Simulation summary

compound, space group, system, theory, remark, calculated minimum direct band gap [eV], experiment
tetragonal La₃N₃O₄Ti₂, I4̄m2, -1.5% uniaxial strain along [001], PBEsol0, -, 2.851, -
tetragonal ordered Hf₀.₅Ti₀.₅O₂, P4̄m2, -, GGA-PBEsol, -, 2.432, -
rhombohedral N₈Si₃Zr₃, R3, -, revPBE, -, 2.485, -
trigonal S₅SeSn₂Ti, P3m1, -, rev-vdW-DF2, doubtful: the gap is so narrow that the bands may be crossed or inverted, 0.255, -
Pd2TeSeS2, Pc, +1.2% uniaxial strain along [001], DFT-LDA, -, 0.878, -
OZn, -, +1.5% biaxial strain in the (11-20) plane, HSE06@PBE, -, 2.344, "unstrained OZn (wurtzite, P63mc): band gap = 3.2 eV"
trigonal C₄Si₃Ti, P3m1, -, TPSS, -, 1.449, -
W4SeTe7, P3m1, +2% biaxial strain in the (0001) plane, r²SCAN+rVV10, -, 0.509, -